Computed values

Formula & Case & Method & Result \\
\hline
reactant complex of the gas-phase ligand exchange Ir(acac)3 + AlH3 → IrH(acac)2 + AlH2(acac) & singlet; acac: acetylacetonate & ωB97X-D3(BJ) & Ir–O separation for the bond that undergoes scission in the reaction 2.03 angstrom; Mayer bond order of the Ir–O bond broken in the reaction 0.90; Al–H separation for the bond that undergoes scission in the reaction 1.59 angstrom; Mayer bond order of the Al–H bond broken in the reaction 0.96; distance between the Ir and H atoms that become bonded in the reaction 3.52 angstrom; Mayer bond order of the Ir–H bond formed in the reaction 0.00 \\
gas-phase protolysis Ir(acac)(cod) + HN(CH3)2 → Ir(N(CH3)2)(cod) + Hacac & Hacac: acetylacetone (enol), acac: acetylacetonate, cod: 1,5-cyclooctadiene & ωB97X-D3(BJ) & length of the reacting Ir–O bond in the first reactant 2.06 angstrom; first-reactant Mayer bond order for the Ir–O bond that undergoes reaction 0.87; Hirshfeld partial charge on the Ir atom of the first reactant 0.20 e; r(H-N) for the reacting bond of reactant 2 1.01 angstrom; second-reactant Mayer bond order for the H–N bond that undergoes reaction 0.98 \\